Formula	Space group	Case	Method	Remark	Result
hexagonal magnesium	P6₃/mmc, #194	slip by 1/3[-1-123] on (11-22)	RPBE on r²SCAN geometries	not checked against measurements	unstable stacking energy, atoms relaxed laterally as well as along the fault normal 369 mJ/m²
cubic gallium arsenide	F4̄3m, #216	slip by 1/2[1-10] on (111), shuffle-type slip, 2×10²⁰ h⁺/cm³ of free carriers	LDA on r²SCAN geometries	not checked against measurements	unstable stacking energy, atoms relaxed laterally as well as along the fault normal 1097 mJ/m²
RhAl	Pm-3m	slip by [001] on (110), under 3% compressive strain along the plane's normal, counting the work against that constant stress	DFT-r2SCAN	not checked against measurements	unstable SFE with out-of-plane relaxation only 1936 mJ/m²; position of the unstable stacking fault as a fraction of the slip vector (normal relaxation only) 0.5; ideal shear strength (atoms relaxed only normal to the slip plane) 20.59 GPa
cubic silver	Fm3̄m, #225	slip by 1/6[11-2] on (111)	DFT-r2SCAN	not checked against measurements	unstable SFE with out-of-plane relaxation only 103 mJ/m²; position of the unstable stacking fault as a fraction of the slip vector (normal relaxation only) 0.52; ideal shear strength (atoms relaxed only normal to the slip plane) 1.89 GPa; γ-surface energy at the full slip vector, atoms relaxed only perpendicular to the slip plane 20.4 mJ/m²
hexagonal Ti₂AlC	P6₃/mmc, #194	slip by 1/3[11-20] on (0001), glide plane in the 2.28 Å interlayer gap	LDA on r²SCAN geometries	not checked against measurements	unstable stacking energy, atoms relaxed laterally as well as along the fault normal 708 mJ/m²
cubic boron arsenide	F4̄3m, #216	slip by 1/2[1-10] on (111), shuffle-type slip, 10×10²⁰ h⁺/cm³ of free carriers	HSE06 on r²SCAN geometries	not checked against measurements	unstable stacking energy, atoms relaxed laterally as well as along the fault normal 3083 mJ/m²
TiC	Fm-3m	slip by 1/2[110] on (001)	PBEsol on r²SCAN geometries	not checked against measurements	unstable SFE with out-of-plane relaxation only 3172 mJ/m²
PbS	Fm-3m	slip by 1/2[110] on (001), between atomic planes 2.99 Å apart	PBEsol on r²SCAN geometries	not checked against measurements	unstable SFE with out-of-plane relaxation only 308 mJ/m²